* Ir8Zn7B2 (iridium zinc boride) (I4/mmm): r²SCAN magnetization M 0.00 μ_B/atom